DFT results

## MoRu<sub>2</sub>Si (No. 123), (1 1 0) surface plane, slab thickness = 6.0 Å
r2SCAN results
mean distance to the nearest neighbour: 2.498 Å
distance between the film's outermost nuclei: 4.460 Å
shortest distance between two atoms: 2.428 Å

## SrCd2 (Imma), (110) surface, 6.4 Å film
r2SCAN results
mean distance to the nearest neighbour: 3.048 Å
distance between the film's outermost nuclei: 5.378 Å
shortest distance between two atoms: 2.899 Å

## Ga<sub>3</sub>AlAs<sub>3</sub>Sb (No. 160), (11-20) surface plane, slab thickness = 10.2 Å
HSE06 results
mean distance to the nearest neighbour: 2.466 Å
distance between the film's outermost nuclei: 9.254 Å
shortest distance between two atoms: 2.419 Å

## HfPd2Sn, (110) film, about 9 Å thick, with Ti for the outermost Hf
PBEsol results
mean distance to the nearest neighbour: 2.686 Å
height between the outermost atoms: 7.114 Å
distance from a replaced site to the nearest atom of the rest of the film: 2.608 Å